Computed values

Nd3Co2B2N3 [I4/mmm] / r2SCAN / modulus of elasticity in shear: 92 GPa / modulus of elasticity: 236 GPa